First-principles data

## LiMgCoH6 (P4/nmm)
r²SCAN results
volume: 7.2 Å³ per atom

## orthorhombic Mn4PN5 (C222, #21)
r²SCAN results
volume: 10.9 Å³ per atom